Simulation summary

HSE06 hybrid DFT run on BaZn2V2O8 (barium zinc vanadium oxide) (P-3, No. 147) finished: calculated smallest direct band-gap energy E_g,dir = 5.42 eV
r2SCAN meta-GGA run on Bi2ScInO6 (bismuth scandium indium oxide) (R3, No. 146) finished: calculated smallest direct band-gap energy E_g,dir = 3.69 eV